Calculated properties

According to PBEsol, Cs₂Ca₂H₂Cl₃F in Cmme has an incompressibility of 28 GPa.

At the r2SCAN level, Mg2Zn5S7 in R3m shows an incompressibility of 72 GPa.

According to PET-OMat-S (machine-learned potential), FeCoPd₄Cu₁₀ intermetallic in C2/m has an incompressibility of 150 GPa.

At the PET-OMAD-S (machine-learned potential) level, cesium cadmium bismuth bromide (CsCdBiBr₆) in P312 shows an incompressibility of 12 GPa.

According to HSE12s+SOC, CaIn intermetallic in Pm3̄m (lattice fixed to that of CaLi) has an incompressibility of 19 GPa.

According to PBEsol, sodium beryllium tin phosphide (Na₂BeSnP₂) in P3m1 (lattice fixed to that of Na₂BeGeP₂) has an incompressibility of 58 GPa.

According to PET-OMat-S (machine-learned potential), Sc2HfAs3 in I4/mmm has an incompressibility of 97 GPa.

According to vdW-DF2, scandium indium oxide (Sc₃InO) in Pm3̄m has an incompressibility of 88 GPa.

At the PET-OMat-S (machine-learned potential) level, Ru₃Pt₂NiAl₂ intermetallic in P4/mmm shows an incompressibility of 218 GPa.

At the r2SCAN level, zirconium vanadium nickel germanide (Zr₂VNiGe₂) in P4̄m2 (remark: doubtful) shows an incompressibility of 147 GPa.

At the SevenNet-0 (machine-learned potential) level, InBPSb in P3m1 shows an incompressibility of 61 GPa.

According to PET-OMat-S (machine-learned potential), ScAgSn2Se4 in P-1 (P-1 order) has an incompressibility of 41 GPa.

According to PBEsol, TaV₂Ni₆Mg₃ intermetallic in Cmmm has an incompressibility of 136 GPa.

According to PBEsol, Ga₃AlBAs₅ in R3m (lattice fixed to that of Ga₃AlBP₅) has an incompressibility of 127 GPa.

According to PBEsol, HfPdFeGa intermetallic in F4̄3m (remark: not the ground state) has an incompressibility of 176 GPa.

According to r2SCAN, NbTa₂W₈ intermetallic in C2/m has an incompressibility of 284 GPa.

According to SevenNet-l3i5 (machine-learned potential), TaMnRh6 in P4/mmm has an incompressibility of 224 GPa.

According to PET-OMAD-S (machine-learned potential), Al₃Sb₂Se in Immm has an incompressibility of 75 GPa.

At the r2SCAN level, Ir₇In intermetallic in Fm3̄m shows an incompressibility of 327 GPa.

According to PBEsol, Nb₂Ti₃V₄ intermetallic in P3̄m1 has an incompressibility of 155 GPa.

At the HSE12s level, TaAu6Sb in P4/mmm shows an incompressibility of 130 GPa.

According to GAM, Sr6CSeCl6 in P4/mmm has an incompressibility of 32 GPa.

According to PBEsol, gallium aluminum phosphide (GaAl₄P₅) in I4̄m2 has an incompressibility of 87 GPa.

According to BEEF-vdW, UIrSb in F-43m has an incompressibility of 118 GPa.